LAK on r2SCAN geometries run on amorphous InGaZnO4 of low density (5.24 g/cm³), O atom (bonded to 2 Ga and 1 Zn at 1.83 to 1.95 Å), defect-free, quenched sample 3 (remark: such values missed their lab check; a learned potential made the glass) finished: nuclear quadrupole coupling constant C_Q of ¹⁷O = 3.51 MHz